Computed values

Formula & Case & Theory & Remark & Segregation energy from a substitutional site in bulk Mo (negative if bound) [eV] \\
\hline
Ti solute at the Σ13 (431)/[-111] symmetrical tilt grain boundary of bcc Mo & solute on the Mo site 3.5 Å away from the interface plane, boundary area of 1.01 nm² per solute atom & r²SCAN & this method missed its lab check & 0.18 \\